Formula, Symmetry, System, Theory, Result
CdBeO2, I-42d, "(110) surface, ending in O over CdBe", r²SCAN, out-of-plane displacement of outer oxygen atoms (positive away from the slab centre) -0.09 Å
Cs(NH₃)OH(001) surface, P2₁/c, "terminated by H (out of CsH₂) over O, O, H, CsH (out of CsH₂), H, N, H, 2 H, Cs, H, N, N, H, Cs, 2 H, H, N, H and CsH₂", r²SCAN+rVV10, out-of-plane displacement of outer hydrogen atoms (positive away from the slab centre) 0.20 Å
EuUI₆(010) surface, C2/c, terminated by 2 I over EuUI₄, r²SCAN+rVV10, out-of-plane displacement of outer iodine atoms (positive away from the slab centre) -0.03 Å
BiFeO, P2/c, "(001) surface, ending in O over Fe", r²SCAN+rVV10, out-of-plane displacement of outer oxygen atoms (positive away from the slab centre) -0.35 Å
B₂O₃-II(010) surface, -, terminated by O over B, r²SCAN, out-of-plane displacement of outer oxygen atoms (positive away from the slab centre) -0.04 Å
Nb₄V₂Si₅(110) surface, Ibam, terminated by Si over Si and Si, r²SCAN, out-of-plane displacement of outer silicon atoms (positive away from the slab centre) 0.01 Å
Sr2LuIrO6, P21/c, "(010) surface, ending in O over O", r²SCAN, out-of-plane displacement of outer oxygen atoms (positive away from the slab centre) -0.26 Å
rhombohedral NaAsF6, R-3, "(0001) surface, ending in half a plane of Na over 3 F", r²SCAN, out-of-plane displacement of outer sodium atoms (positive away from the slab centre) -1.70 Å
Na2PdCl4, P4/ncc, "(100) surface, ending in Cl over Na", r²SCAN, out-of-plane displacement of outer chlorine atoms (positive away from the slab centre) -0.03 Å
rock-salt HoSe, Fm-3m, "(100) surface, ending in HoSe over HoSe", r²SCAN, out-of-plane displacement of outer holmium atoms (positive away from the slab centre) -0.20 Å; out-of-plane displacement of outer selenium atoms (positive away from the slab centre) 0.33 Å
BaZn₂Sn₂(112) surface, P4/nmm, terminated by ZnSn over Ba₂Zn₂Sn₂, r²SCAN, out-of-plane displacement of outer zinc atoms (positive away from the slab centre) -0.42 Å; out-of-plane displacement of outer tin atoms (positive away from the slab centre) 0.19 Å
PrRe₄Si₂(001) surface, Cmmm, terminated by half a plane of PrRe₂ over Re₂Si₂, r²SCAN, out-of-plane displacement of outer praseodymium atoms (positive away from the slab centre) -0.22 Å; out-of-plane displacement of outer rhenium atoms (positive away from the slab centre) -0.14 Å
Sr₃(BO₃)As(101̄1) surface, P6₃/mmc, terminated by half a plane of As over Sr, r²SCAN, out-of-plane displacement of outer arsenic atoms (positive away from the slab centre) -0.20 Å
Mg2Au, Pnma, "(100) surface, ending in Mg over Mg", r²SCAN, out-of-plane displacement of outer magnesium atoms (positive away from the slab centre) -0.19 Å
Zn(N₃)₂(201̄) surface, C2, terminated by half a plane of N over N, r²SCAN, out-of-plane displacement of outer nitrogen atoms (positive away from the slab centre) 0.03 Å
FeGe₂(101̄) surface, C2/m, terminated by Ge over Ge and Fe, r²SCAN, out-of-plane displacement of outer germanium atoms (positive away from the slab centre) -0.08 Å
CeZnIn, P63/mmc, "(10-10) surface, ending in ZnIn over 2 Ce", r²SCAN, out-of-plane displacement of outer zinc atoms (positive away from the slab centre) 0.01 Å; out-of-plane displacement of outer indium atoms (positive away from the slab centre) 0.11 Å
ZnScCrS₄(110) surface, Imma, terminated by half a plane of Zn over S, r²SCAN, out-of-plane displacement of outer zinc atoms (positive away from the slab centre) -1.43 Å
NiRh₃Ga₂(101̄0) surface, P3̄m1, terminated by half a plane of NiRh over RhGa, r²SCAN, out-of-plane displacement of outer nickel atoms (positive away from the slab centre) -0.15 Å; out-of-plane displacement of outer rhodium atoms (positive away from the slab centre) -0.29 Å
SrAl₄(112) surface, I4/mmm, terminated by Al over SrAl₂, r²SCAN, out-of-plane displacement of outer aluminum atoms (positive away from the slab centre) -0.12 Å
cubic SrTiO₃(110) surface, Pm3̄m, terminated by half a plane of O over SrTiO, r²SCAN, out-of-plane displacement of outer oxygen atoms (positive away from the slab centre) -0.33 Å
ordered Cd₀.₅Zn₀.₅Te(112̄0) surface, P3m1, terminated by CdZnTe₂ over CdZnTe₂, r²SCAN+rVV10, out-of-plane displacement of outer cadmium atoms (positive away from the slab centre) -0.48 Å; out-of-plane displacement of outer zinc atoms (positive away from the slab centre) -0.67 Å
C7H6CuMo2N4O7, P-1, "(102) surface, ending in O over O and OH", r²SCAN+rVV10, out-of-plane displacement of outer oxygen atoms (positive away from the slab centre) 0.06 Å
Ba2SmCu3O6, P4/mmm, "(103) surface, ending in O over O and O", r²SCAN, out-of-plane displacement of outer oxygen atoms (positive away from the slab centre) -0.56 Å
Ti4O3N, Pm-3m, "(110) surface, ending in half a plane of Ti2O2 over Ti2ON", r²SCAN, out-of-plane displacement of outer titanium atoms (positive away from the slab centre) -0.34 Å; out-of-plane displacement of outer oxygen atoms (positive away from the slab centre) -0.09 Å
Tb₃Tl₅(111) surface, Cmcm, terminated by Tb over Tb and 2 Tl, r²SCAN, out-of-plane displacement of outer terbium atoms (positive away from the slab centre) -0.17 Å
BaNiPdO4, Imma, "(110) surface, ending in half a plane of Ba over 2 O", r²SCAN+U, out-of-plane displacement of outer barium atoms (positive away from the slab centre) -0.03 Å
NaCl-type NdN(311) surface, -, terminated by half a plane of Nd over N, r²SCAN, out-of-plane displacement of outer neodymium atoms (positive away from the slab centre) -0.11 Å
LaMg₃Rh(101̄) surface, P2₁/m, terminated by La over 2 Mg, r²SCAN, out-of-plane displacement of outer lanthanum atoms (positive away from the slab centre) -0.11 Å
Mo₃S₄(011̄) surface, P1̄, terminated by S over S and 2 S, r²SCAN, out-of-plane displacement of outer sulfur atoms (positive away from the slab centre) 0.16 Å
C40 TaSi2, P6422, "(10-11) surface, ending in half a plane of Si over Si", r²SCAN, out-of-plane displacement of outer silicon atoms (positive away from the slab centre) -0.17 Å
LiPrO₂(102) surface, P2₁/c, terminated by PrO over O, r²SCAN, out-of-plane displacement of outer oxygen atoms (positive away from the slab centre) -0.40 Å; out-of-plane displacement of outer praseodymium atoms (positive away from the slab centre) -0.17 Å